Computed values

Formula & Case & Functional & Remark & Result \\
\hline
cassiterite (SnO2) & N at the O position, μ_tot(q = 0) = 1 μB, μ_tot(q = -1) = 0 μB & r²SCAN & such values missed their lab check & full width at half maximum of the emission band at 0 K for hole capture at charge -1 0.49 eV \\
TiN(111) with the next N layer sites fully taken by O and one third of the O capped with H & band of the symmetric Mo-O stretch of O bonded to Mo (one mode per cell) at the reacting site after the step O-H* + MoO2Cl2 → O-MoO2Cl* + HCl, 0.9 nm² supercell & GGA-PBEsol & an idealized termination; the product may have lower forms & average length of the bonds undergoing the stretching vibration 1.710 Å \\
amorphous Si3N4 with 4.3 NH2 and 4.3 NH per nm² & etch step (*N)3Si(NH2) + HCl(g) → (*N)2SiCl(NH2) + *NH (HCl breaking the Si-N back bond), four-coordinate silicon site, initial bond distances to nitrogen 1.73, 1.73, 1.79 and 1.79 Å, 1.16 nm² cell & RPBE//r²SCAN+rVV10 & not checked against measurements; a proton is already shared or passed in the adsorbed state; one patch of a glass that a learned potential made; one site of one small amorphous model; the surface is metastable, as it has a lower form & energy of adsorption before the reaction step (negative if bound) -0.75 eV \\
Ga2O3 in the amorphous phase & Ga atom (bonded to 4 O; 3.59 Å from the defect) at an O vacancy (charge +2; the missing O was bonded to 3 Ga; nearest metals Ga at 2.4 Å, Ga at 2.7 Å, Ga at 2.8 Å, Ga at 3.0 Å and Ga at 3.0 Å) & HSE06 on r²SCAN geometries & such values missed their lab check; a learned potential made the glass & ⁷¹Ga quadrupole coupling constant (C_Q) -6.4 MHz \\